Calculated properties

Within r²SCAN on HSE06 geometries, a Ti_Al-Zr_Al pair in AlN (charge -1, spin 1/2, about Cs symmetry, nucleus: N with 2 Al at 1.80 Å, 1 Ti at 2.05 Å and 1 Zr at 2.09 Å, 2.09 Å from the atom with the most spin) (remark: the ground state is unsure) is found to have an e²Qq/h (¹⁴N) of -0.94 MHz and a ∫(ρ↑ − ρ↓) dV over the atom's Voronoi cell of 0.039 electrons.